With PBEsol+DMFT, we obtain for H6 Rb3 Rh1 (space group Fm3̄m, cubic) (-0.8% [110] uniaxial strain) a max. long-lived d moment (PM state) of 0.000 μB and a largest instantaneous d-shell magnetic moment of 1.055 μB.

Calculations on Fe1 Ir1 Ta1 Zn1 (space group F4̄3m, cubic) with PBEsol+DMFT yield a max. long-lived d moment (PM state) of 0.185 μB, a largest instantaneous d-shell magnetic moment of 1.706 μB and a QP mass enhancement of 1.428.

With PBEsol+DMFT, we obtain for Co2 La1 Lu1 Si2 (space group Imma, orthorhombic) a max. long-lived d moment (PM state) of 0.150 μB, a largest instantaneous d-shell magnetic moment of 1.386 μB and a QP mass enhancement of 1.183.

Calculations on C4 Si3 Ti1 (space group P3m1, trigonal) with PBEsol+DMFT yield a max. long-lived d moment (PM state) of 0.000 μB and a largest instantaneous d-shell magnetic moment of 1.469 μB.

Calculations on NiPd2O4 (space group Cmmm) with PBEsol+DMFT yield a max. long-lived d moment (PM state) of 1.314 μB, a largest instantaneous d-shell magnetic moment of 1.584 μB and a QP mass enhancement of 3.414.

With PBEsol+DMFT, we obtain for TiZrSeTe3 (space group P3m1) a max. long-lived d moment (PM state) of 0.087 μB, a largest instantaneous d-shell magnetic moment of 1.510 μB and a QP mass enhancement of 1.043.

Calculations on Ba1 Li2 O4 Ti1 (space group I4̄2m, tetragonal) (-0.75% [001] uniaxial strain) with PBEsol+DMFT yield a max. long-lived d moment (PM state) of 0.000 μB and a largest instantaneous d-shell magnetic moment of 1.223 μB.

With PBEsol+DMFT, we obtain for Mo1 Sn1 W1 (space group I4/mmm, tetragonal) a max. long-lived d moment (PM state) of 0.061 μB, a largest instantaneous d-shell magnetic moment of 1.732 μB and a QP mass enhancement of 1.067.

With PBEsol+DMFT, we obtain for C6 La2 Rh3 Y1 (space group C2, monoclinic) a max. long-lived d moment (PM state) of 0.035 μB, a largest instantaneous d-shell magnetic moment of 1.248 μB and a QP mass enhancement of 1.042.

Calculations on Co1 Mg3 Mn6 O16 (space group P3m1, trigonal) with PBEsol+DMFT (remark: not the ground state) yield a max. long-lived d moment (PM state) of 2.944 μB and a largest instantaneous d-shell magnetic moment of 3.138 μB.

Calculations on Ni3 Ta1 (space group P6₃/mmc, hexagonal) with PBEsol+DMFT yield a max. long-lived d moment (PM state) of 0.035 μB, a largest instantaneous d-shell magnetic moment of 1.035 μB and a QP mass enhancement of 1.174.

Calculations on Ta2VFe3 (space group R-3m) with PBEsol+DMFT yield a max. long-lived d moment (PM state) of 0.656 μB, a largest instantaneous d-shell magnetic moment of 1.911 μB and a QP mass enhancement of 1.546.

With PBEsol+DMFT, we obtain for Na3 S2 Se2 V1 (space group Cmm2, orthorhombic) a max. long-lived d moment (PM state) of 0.026 μB and a largest instantaneous d-shell magnetic moment of 1.698 μB.

With PBEsol+DMFT, we obtain for Sr2Au2NiO2Se2 (space group I4/mmm) a max. long-lived d moment (PM state) of 1.804 μB and a largest instantaneous d-shell magnetic moment of 1.862 μB.

Calculations on B20 NiSi (space group P213) with PBEsol+DMFT yield a max. long-lived d moment (PM state) of 0.021 μB, a largest instantaneous d-shell magnetic moment of 0.963 μB and a QP mass enhancement of 1.114.

With PBEsol+DMFT, we obtain for C4 Ti1 W3 (space group P6̄m2, hexagonal) a max. long-lived d moment (PM state) of 0.214 μB, a largest instantaneous d-shell magnetic moment of 1.531 μB and a QP mass enhancement of 1.121.

With PBEsol+DMFT, we obtain for Ni5 Sb1 Te2 (space group I4/mmm, tetragonal) (pressure: 4 GPa) a max. long-lived d moment (PM state) of 0.085 μB, a largest instantaneous d-shell magnetic moment of 0.974 μB and a QP mass enhancement of 1.353.

Calculations on Hf1 N4 Ta1 Ti2 (space group I4/mmm, tetragonal) with PBEsol+DMFT yield a max. long-lived d moment (PM state) of 0.143 μB, a largest instantaneous d-shell magnetic moment of 1.462 μB and a QP mass enhancement of 1.164.

Calculations on Al3 Cu1 Ru2 (space group P3m1, trigonal) with PBEsol+DMFT yield a max. long-lived d moment (PM state) of 0.178 μB, a largest instantaneous d-shell magnetic moment of 1.555 μB and a QP mass enhancement of 1.182.

Calculations on Nb1 Pd4 (space group I4/m, tetragonal) ((001)-plane biaxial strain: -1.5%) with PBEsol+DMFT yield a max. long-lived d moment (PM state) of 0.178 μB, a largest instantaneous d-shell magnetic moment of 1.754 μB and a QP mass enhancement of 1.107.

Calculations on Co1 Fe1 Zr4 (space group I422, tetragonal) with PBEsol+DMFT yield a max. long-lived d moment (PM state) of 0.234 μB, a largest instantaneous d-shell magnetic moment of 1.757 μB and a QP mass enhancement of 1.139.

Calculations on O1 V2 (space group P3̄m1, trigonal) with PBEsol+DMFT yield a max. long-lived d moment (PM state) of 0.316 μB, a largest instantaneous d-shell magnetic moment of 1.867 μB and a QP mass enhancement of 1.488.

With PBEsol+DMFT, we obtain for Heusler VCo₂Ga a max. long-lived d moment (PM state) of 0.577 μB, a largest instantaneous d-shell magnetic moment of 1.830 μB and a QP mass enhancement of 2.012.

With PBEsol+DMFT, we obtain for Ga1 Li1 Pd1 Zr1 (space group F4̄3m, cubic) a max. long-lived d moment (PM state) of 0.000 μB and a largest instantaneous d-shell magnetic moment of 0.837 μB.